DFT results

| Compound | Case | Functional | Remark | Isotropic part of the ¹¹⁵In hyperfine tensor [MHz] | ¹¹⁵In hyperfine interaction along the principal axis of weakest coupling [MHz] | Principal value of A(¹¹⁵In) with the second-largest magnitude [MHz] | Largest-magnitude principal value of the ¹¹⁵In hyperfine tensor [MHz] |
|---|---|---|---|---|---|---|---|
| low-density a-InGaZnO4 (ρ = 4.75 g/cm³) | In atom (neighbours O at 2.07, 2.14 and 2.14 Å; nearest metal In at 3.11 Å; 2.99 Å from the defect) with the most spin in its sphere at an O vacancy holding one H (charge 0; as H on metal; the missing O was bonded to 2 In and 1 Ga; nearest metals Ga at 1.8 Å, In at 2.3 Å, Zn at 2.9 Å, In at 3.0 Å and Ga at 3.1 Å) | HSE06 on r2SCAN geometries | not checked against measurements; a learned potential made the glass; this method's Ga and In couplings were 30 to 70% too small in two measured radicals; the isotropic part lacks core polarization; this form is never the stable one in HSE06 | 7561 | 7467 | 7476 | 7740 |